Within HISS, a regular Si-Si bond near the interface of SiO2 on relaxed Si0.25Ge0.75(001) (0.7 Å into the Si0.25Ge0.75 from interface 2, total charge 0, reaction: Si-Si + H2O → Si-OH + H-Si) (remark: one path at one site in one model; the bonds that change differ from those named; the reactants have a lower arrangement; not checked against measurements) is found to have an E_IS relative to neutral site + H2O(g) of 0.15 eV. Within RPBE, an unbroken Si-O bond near the SiO2-on-Si(001) interface (0.5 Å into the Si from interface 1, total charge 0, reaction: Si-O + H2O → Si-OH + H-O) (remark: one path at one site in one model; not checked against measurements) is found to have an E_IS relative to neutral site + H2O(g) of 0.40 eV, a ΔE_TS vs. neutral site + H2O(g) of 1.77 eV and a final-state energy relative to the isolated neutral site and gas-phase H2O of 1.17 eV. Within HISS, an O vacancy near the interface of SiO2 on the polar faces of GaN (3.0 Å into the amorphous SiO2 from interface 1, the Ga face, (0001), of GaN against SiO2, total charge 0, reaction: Si-Si + H2O → Si-OH + H-Si) (remark: one path at one site in one model; may include a change elsewhere in the stack; not checked against measurements) is found to have an E_IS relative to neutral site + H2O(g) of -0.70 eV, a ΔE_TS vs. neutral site + H2O(g) of 0.50 eV and a final-state energy relative to the isolated neutral site and gas-phase H2O of -1.39 eV.